Simulation summary

AlBN2 (P-3m1) was studied in LDA, where its mean atomic volume equals 11.4 Å³/atom.